Simulation summary

Formula, Symmetry, Functional, Atomic volume [Å^3/atom]
orthorhombic Hf₂TiO₆, No. 71, PBE, 10.5